Calculated properties

amorphous 1:4:1 indium-gallium-zinc oxide, O atom (bonded to 3 Ga; 3.06 Å from the defect) at an O vacancy holding one H (charge -1; as H on metal; the missing O was bonded to 3 Ga; nearest metals Ga at 1.7 Å, Ga at 1.7 Å, Ga at 1.7 Å, Ga at 3.5 Å and Ga at 3.7 Å) by LAK on r2SCAN geometries (remark: such values missed their lab check; a learned potential made the glass; metals trap two of the electrons, and in HSE06 such forms are almost never as stable as charge +1; the sign means little, as η is near 1) -> ¹⁷O QCC (C_Q) 4.67 MHz
amorphous Ga-Zn oxide (Ga:Zn = 5:1), O atom (bonded to 3 Ga; 2.47 Å from the defect) at an O vacancy (charge +2; the missing O was bonded to 3 Ga; nearest metals Ga at 2.3 Å, Ga at 2.3 Å, Ga at 2.9 Å, Ga at 3.0 Å and Zn at 3.3 Å) by LAK on r2SCAN geometries (remark: such values missed their lab check; a learned potential made the glass; includes a lasting rearrangement of the glass) -> ¹⁷O QCC (C_Q) 5.38 MHz
amorphous 3:2:1 indium-gallium-zinc oxide, O atom (bonded to 2 In and 1 Ga; 2.65 Å from the defect) at interstitial H (charge -1; as H on metal; nearest metals Ga at 1.7 Å, In at 2.1 Å, In at 2.1 Å, In at 2.9 Å and Ga at 3.2 Å) by HSE06 on r2SCAN geometries (remark: such values missed their lab check; a learned potential made the glass; usually not the lowest form at this charge) -> ¹⁷O QCC (C_Q) 6.21 MHz
amorphous In-Ga oxide (In:Ga = 1:2), O atom (bonded to 1 In and 3 Ga; 2.75 Å from the defect) at an O vacancy (charge +2; the missing O was bonded to 1 In and 2 Ga; nearest metals In at 2.4 Å, Ga at 2.5 Å, Ga at 2.6 Å, Ga at 2.8 Å and Ga at 3.2 Å) by HSE06 on r2SCAN geometries (remark: such values missed their lab check; a learned potential made the glass; includes a lasting rearrangement of the glass) -> ¹⁷O QCC (C_Q) 3.86 MHz